Q: What does r²SCAN0 give for wurtz-stannite MgCu₂SiS₄ (under biaxial strain of +0.5% in the (001) plane)?
A: The computed E_g^dir is 4.049 eV.
In the lab, unstrained MgCu2SiS4 (orthorhombic, Pmn21) shows a band gap of 3.2 eV.